Calculated properties

crystal  symmetry  case  method  remark  ²⁹Si isotropic hyperfine coupling constant [MHz]  anisotropic part b of the silicon-29 hyperfine interaction (where A∥ = a + 2b) [MHz]
4H-SiC  P6_3mc, #186  Mg–C complex (Mg(Si)–C(i)), 4H polytype, charge -1, spin 1/2, on the quasi-cubic site of Si, about Cs symmetry, nucleus: Si with 4 C at 1.78 to 1.87 Å, 1.78 Å from the atom with the most spin, mean of 2 alike  HSE06  the isotropic part lacks core polarization  -90.5  -11.4